Computed values

Q: What does DFT (r2SCAN) give for Mn1 Ta5 Ti2 (Pn-3m)?
A: The density is 12.71 g/cm3, the E_compound − E_competing phases is 86 meV per atom, the E_coh per atom is 6.50 eV per atom and the density of states at the Fermi level is 1.03 per eV per atom.

Task: estimate the DFT (r2SCAN) result for La3 Si5 Y2 (Pnma).
Answer: density 5.06 g/cm3, E_compound − E_competing phases 22 meV per atom, E_coh per atom 5.16 eV per atom and density of states at the Fermi level 0.64 per eV per atom

Q: What does r2SCAN+U+rVV10 give for Pb3TiO4 (Cm)?
A: The density is 8.83 g/cm3, the E_compound − E_competing phases is 61 meV per atom and the density of states at the Fermi level is 0.09 per eV per atom.

Task: estimate the DFT (r2SCAN) result for Co9 Ta2 Y1 (R-3m) (non-spin-polarized).
Answer: density 10.94 g/cm3, E_coh per atom 5.14 eV per atom and density of states at the Fermi level 1.267 per eV per atom

Q: What does DFT (r2SCAN) give for Ba2SrFeN3 (C2/m)?
A: The density is 5.85 g/cm3, the E_compound − E_competing phases is 190 meV per atom and the E_coh per atom is 4.13 eV per atom.

Task: estimate the DFT (r2SCAN) result for O28 Sb5 Y11 (Pm).
Answer: density 5.76 g/cm3, E_compound − E_competing phases 17 meV per atom and E_coh per atom 6.21 eV per atom

Task: estimate the r2SCAN+rVV10 result for Hf1 O6 Ru1 Zn1 (P-421m).
Answer: density 7.14 g/cm3, E_compound − E_competing phases 97 meV per atom, E_coh per atom 5.57 eV per atom and density of states at the Fermi level 0.18 per eV per atom

Task: estimate the r2SCAN+rVV10 result for ScInS2 (P21/m).
Answer: density 3.97 g/cm3 and E_coh per atom 4.77 eV per atom

Task: estimate the DFT (r2SCAN) result for Mo2 O7 Sr1 (P1) (non-spin-polarized).
Answer: density 4.32 g/cm3 and E_coh per atom 5.75 eV per atom

Task: estimate the DFT (r2SCAN) result for Cr4 Li1 Mg2 Sc1 Si4 (Pm).
Answer: density 3.44 g/cm3, E_compound − E_competing phases 118 meV per atom, E_coh per atom 3.68 eV per atom and density of states at the Fermi level 0.28 per eV per atom

Q: What does DFT (r2SCAN) give for Ba1 Ni3 Se4 (Pc)?
A: The density is 6.14 g/cm3, the E_compound − E_competing phases is 57 meV per atom, the E_coh per atom is 4.06 eV per atom and the density of states at the Fermi level is 0.24 per eV per atom.

Q: What does DFT (r2SCAN) give for As2 Fe1 Pd1 Se2 (P21)?
A: The density is 7.59 g/cm3, the E_compound − E_competing phases is 49 meV per atom and the E_coh per atom is 3.57 eV per atom.

Task: estimate the DFT (r2SCAN) result for N2 Nb3 (C2/c).
Answer: density 8.23 g/cm3, E_compound − E_competing phases 63 meV per atom, E_coh per atom 6.88 eV per atom and density of states at the Fermi level 0.53 per eV per atom

As measured, Ge1 O2 (rutile, P42/mnm) has a cohesive energy of 340.9 kcal/mol. As measured, Ge1 O2 (tetragonal, P42/mnm) has a density of 6.239 g/cm³ (298 K).
Q: What does r2SCAN+rVV10 give for Ge1 O2 (P41212) (non-spin-polarized)?
A: The density is 4.14 g/cm3 and the E_coh per atom is 5.03 eV per atom.

Q: What does DFT (r2SCAN) give for double perovskite Ca2CrOsO6?
A: The density is 6.25 g/cm3, the E_compound − E_competing phases is -34 meV per atom and the E_coh per atom is 5.70 eV per atom.

Task: estimate the DFT (r2SCAN) result for N4 Tb1 Ti1 V1 (P4/nmm).
Answer: density 6.59 g/cm3, E_compound − E_competing phases 212 meV per atom and density of states at the Fermi level 0.36 per eV per atom

Q: What does DFT (r2SCAN) give for Al2 Co2 Ge2 Mn2 Sr1 (I4mm)?
A: The density is 5.89 g/cm3, the E_compound − E_competing phases is 167 meV per atom, the E_coh per atom is 3.99 eV per atom and the density of states at the Fermi level is 0.39 per eV per atom.

Q: What does DFT (r2SCAN) give for As3 Rh4 (Pnma)?
A: The density is 9.75 g/cm3, the E_compound − E_competing phases is 12 meV per atom, the E_coh per atom is 4.86 eV per atom and the density of states at the Fermi level is 0.38 per eV per atom.

Task: estimate the r2SCAN+U result for MgVO2 (P4/mmm).
Answer: density 4.56 g/cm3 and E_compound − E_competing phases 19 meV per atom

Q: What does r2SCAN+U give for Ni2 O5 Sc2 (P-1)?
A: The density is 5.23 g/cm3 and the E_compound − E_competing phases is 51 meV per atom.

Task: estimate the DFT (r2SCAN) result for CaFe3 (P4mm).
Answer: density 4.60 g/cm3, E_compound − E_competing phases 509 meV per atom, E_coh per atom 3.51 eV per atom and density of states at the Fermi level 0.95 per eV per atom

Task: estimate the DFT (r2SCAN) result for Co1 Li1 Mn2 S4 (I-42m).
Answer: density 3.19 g/cm3, E_compound − E_competing phases 54 meV per atom, E_coh per atom 4.02 eV per atom and density of states at the Fermi level 0.35 per eV per atom

Q: What does DFT (r2SCAN) give for Ga2 O3 Ta1 (P4/nmm)?
A: The density is 5.99 g/cm3, the E_compound − E_competing phases is 280 meV per atom, the E_coh per atom is 5.51 eV per atom and the density of states at the Fermi level is 0.18 per eV per atom.

Q: What does r2SCAN+U+rVV10 give for Mn3 O16 Si6 (P-1)?
A: The density is 3.15 g/cm3 and the E_compound − E_competing phases is 36 meV per atom.

Q: What does DFT (r2SCAN) give for Si1 V4 (R-3)?
A: The density is 5.98 g/cm3, the E_compound − E_competing phases is 0 meV per atom, the E_coh per atom is 5.09 eV per atom and the density of states at the Fermi level is 1.27 per eV per atom.

Q: What does r2SCAN+U give for Cu2FeF6 (Cmcm)?
A: The density is 3.66 g/cm3 and the E_compound − E_competing phases is 136 meV per atom.

Task: estimate the DFT (r2SCAN) result for Mn3FeGe3 (Cm).
Answer: density 6.77 g/cm3, E_compound − E_competing phases 82 meV per atom, E_coh per atom 3.79 eV per atom and density of states at the Fermi level 0.50 per eV per atom

Task: estimate the DFT (r2SCAN) result for Hf1 Na3 O5 Tb1 (C2/m).
Answer: density 6.23 g/cm3 and E_compound − E_competing phases 23 meV per atom

Task: estimate the DFT (r2SCAN) result for C3 Nb3 Sb1 (Pmmm).
Answer: density 6.60 g/cm3, E_compound − E_competing phases 521 meV per atom, E_coh per atom 6.41 eV per atom and density of states at the Fermi level 0.44 per eV per atom

Task: estimate the DFT (r2SCAN) result for Br8 Gd4 H3 Li1 (Pm).
Answer: density 5.64 g/cm3, E_compound − E_competing phases 38 meV per atom and E_coh per atom 3.88 eV per atom

Task: estimate the r2SCAN+rVV10 result for Hg1 O3 Zn2 (C2/c).
Answer: density 7.68 g/cm3, E_compound − E_competing phases 48 meV per atom and E_coh per atom 3.32 eV per atom

Task: estimate the DFT (r2SCAN) result for O3 Pt2 (P2/m).
Answer: density 12.56 g/cm3, E_compound − E_competing phases 69 meV per atom, E_coh per atom 4.50 eV per atom and density of states at the Fermi level 0.13 per eV per atom